crystal, symmetry, system, theory, "average lattice thermal conductivity at 300 K from the Boltzmann transport equation (machine-learned potential, mass of one element changed) [W m-1 K-1]", "largest eigenvalue of the κ_l tensor at 300 K (Peierls–Boltzmann equation, machine-learned force field, mass of one species rescaled) [W m-1 K-1]", "lattice thermal conductivity along the least conductive direction at 300 K (BTE, machine-learned potential, atomic mass of one element changed) [W m-1 K-1]", ratio of maximum to minimum directional lattice thermal conductivity at 300 K from the Boltzmann transport equation with a machine learning potential and a modified atomic mass for one element, "directionally averaged lattice thermal conductivity of the isotopically pure crystal at 300 K from the Boltzmann transport equation using a machine-learned interatomic potential, with a modified mass for one element [W m-1 K-1]", average fractional linewidth Γ/ω at T = 300 K from the ML-potential phonon BTE with a fictitious mass for one atomic species [%]
Y2Pt2O7, Fd-3m, "temperature: 300, grain: 50, mass of: Pt, mass: 106.4", "Boltzmann equation in PET-MAD, on a structure that the potential relaxed and DFT didn't, with Pt's mass set to 106.4", 19.16, 19.16, 19.16, 1.00, 19.19, 1.21
Cs2MgCd2Te4, "Ibam, orthorhombic", "temperature: 300, mass of: Cd, mass: 200.6", "Boltzmann equation in PET-MAD, on a structure that the potential relaxed and DFT didn't, with Cd's mass set to 200.6", 0.41, 0.46, 0.33, 1.38, 0.42, 4.42
NaDyF4, "Pnma, orthorhombic", "temperature: 300, mass of: Na, mass: 39.1", "Boltzmann equation in PET-OMat, on a structure that the potential relaxed and DFT didn't, with Na's mass set to 39.1", 1.49, 2.07, 1.05, 1.98, 1.49, 7.70
LaMnGaO5, Pbam, "temperature: 300, mass of: La, mass: 209.0", "Boltzmann equation in PET-OMat, on a structure that the potential relaxed and DFT didn't, with La's mass set to 209", 4.08, 4.60, 3.79, 1.22, 4.09, 2.37
CaTe2, Pa-3, "temperature: 300, mass of: Ca, mass: 173.0", "Boltzmann equation in PET-MAD, on a structure that the potential relaxed and DFT didn't, with Ca's mass set to 173", 0.75, 0.75, 0.75, 1.00, 0.75, 3.74
CsKHfO3, "Pnma, orthorhombic", "temperature: 300, mass of: K, mass: 133.0", "Boltzmann equation in PET-MAD, on a structure that the potential relaxed and DFT didn't, with K's mass set to 133", 1.44, 2.58, 0.79, 3.28, 1.44, 3.20
Ca2SF2, P-3m1, "temperature: 300, mass of: S, mass: 128.0", "Boltzmann equation in PET-MAD, on a structure that the potential relaxed and DFT didn't, with S's mass set to 128", 3.47, 3.82, 2.77, 1.38, 3.50, 2.77
HgGa2GeAs4, "I-42m, tetragonal", "temperature: 300, grain: 50, mass of: Ge, mass: 28.1", "Boltzmann equation in PET-MAD, on a structure that the potential relaxed and DFT didn't, with Ge's mass set to 28.1", 7.87, 8.41, 6.79, 1.24, 7.95, 0.93
LaMg2VN4, "P3_121, trigonal", "temperature: 300, mass of: V, mass: 92.9", "Boltzmann equation in PET-MAD, on a structure that the potential relaxed and DFT didn't, with V's mass set to 92.9", 2.31, 2.52, 2.21, 1.14, 2.35, 2.36
copper(I) aluminate, "R-3m, rhombohedral", "temperature: 300, grain: 20, mass of: Cu, mass: 23.0", "Boltzmann equation in PET-MAD, on a structure that the potential relaxed and DFT didn't, with Cu's mass set to 23", 64.10, 82.41, 54.94, 1.50, 64.85, 0.88
KInSn3Ge2, "Cmc2_1, orthorhombic", "temperature: 300, mass of: K, mass: 85.5", "Boltzmann equation in PET-MAD, on a structure that the potential relaxed and DFT didn't, with K's mass set to 85.5", 2.49, 3.07, 1.71, 1.80, 2.54, 1.19
aluminium antimonate, "I4_1md, tetragonal", "temperature: 300, mass of: Sb, mass: 92.9", "Boltzmann equation in PET-MAD, on a structure that the potential relaxed and DFT didn't, with Sb's mass set to 92.9", 28.43, 33.19, 26.05, 1.27, 28.62, 0.73
CuPtO2, "Pmna, orthorhombic", "temperature: 300, mass of: Pt, mass: 106.4", "Boltzmann equation in PET-MAD, on a structure that the potential relaxed and DFT didn't, with Pt's mass set to 106.4", 26.06, 30.47, 21.88, 1.39, 26.48, 1.05
Rb2Si4O9, "P-1, triclinic", "temperature: 300, mass of: Rb, mass: 223.0", "Boltzmann equation in PET-MAD, on a structure that the potential relaxed and DFT didn't, with Rb's mass set to 223", 0.99, 1.36, 0.33, 4.06, 0.99, 3.72
Zn3MoN4, "P-43m, cubic", "temperature: 300, mass of: Mo, mass: 183.8", "Boltzmann equation in PET-MAD, on a structure that the potential relaxed and DFT didn't, with Mo's mass set to 183.8", 49.40, 49.40, 49.40, 1.00, 61.07, 0.39